Computed values

With r²SCAN+rVV10, we obtain for SrB₆O₁₀ (space group P3₁) an εs of 7.3. With r²SCAN+rVV10, we obtain for NbSi2P4H (space group P63/mmc) an εs of 11.2. With DFT-PBEsol, we obtain for Ca₂AcAsO₆ (space group R3) an εs of 19.2. With DFT (r2SCAN), we obtain for NaLi₂Sb (space group I-4m2) an εs of 26.9.